First-principles data

compound & case & method & remark & lasting energy change (of the relaxed slab and whatever left it, at rest, over the untouched slab and the free projectile) [eV] \\
\hline
(100)-oriented silicon with 10.2 × 10¹⁴ chlorine atoms/cm² added to its bare p(2×2) asymmetric-dimer surface & one impact of a neutral 50 eV Ar atom, along the surface normal, aimed 0.1 Å off the outermost atom (Cl), line of flight 0.10 Å from Cl located 1.0 Å above the top and 1.68 Å from Si at the top, substrate at 0 K & PBEsol on r²SCAN geometries & not checked against measurements; not converged with the k-mesh; a longer run might end differently; one trajectory, not a mean & 6.25 \\